First-principles data

We ran r²SCAN on PtGaSi2 [Cmcm] and found that its total magnetic moment per atom is 0.00 μB/atom.